With rev-vdW-DF2, we obtain for the reaction C2H5* → CH3* + CH2* on Al-terminated D023-ZrAl3(110) a C-C distance in the transition state (breaking bond) of 2.30 Å, a magnitude of the transition state's imaginary frequency (rigid slab) of 469 cm-1, a net Bader charge on the adsorbate in the transition state of -1.28 e and a zero-point correction to the forward barrier of -0.13 eV.
Calculations on the reaction CHCHCCHCHCHC* → CCHCHCHC* + C2H2* on Pt(111) with rev-vdW-DF2 yield a C-C distance in the transition state (breaking bond) of 2.05 Å, a magnitude of the transition state's imaginary frequency (rigid slab) of 503 cm-1, a net Bader charge on the adsorbate in the transition state of -0.38 e and a zero-point correction to the forward barrier of -0.10 eV.